Simulation summary

formula, case, method, remark, electric quadrupole coupling constant C_Q of the O-17 nucleus [MHz]
am-InGaZnO₄, "O atom (bonded to 3 Ga and 1 Zn; 2.65 Å from the defect) at an O vacancy holding one H (charge +1; as H on metal; the missing O was bonded to 1 In, 2 Ga and 1 Zn; nearest metals Ga at 1.9 Å, Zn at 2.1 Å, In at 2.3 Å, Ga at 2.5 Å and Ga at 2.9 Å)", HSE06 on r2SCAN geometries, such values missed their lab check; a learned potential made the glass, -3.12